r2SCAN on HSE06 geometries gives substitutional Sb on the Al site in alpha-Al2O3 [R-3c, No. 167] (charge -1, spin 1/2, about C3 symmetry, nucleus: Al with 6 O at 1.80 to 1.99 Å, 3.94 Å from the atom with the most spin, mean of 3 alike) (remark: the isotropic part lacks core polarization) an isotropic ²⁷Al hyperfine coupling a of 3.68 MHz and an axial ²⁷Al hyperfine coupling b (A∥ = a + 2b) of 0.49 MHz.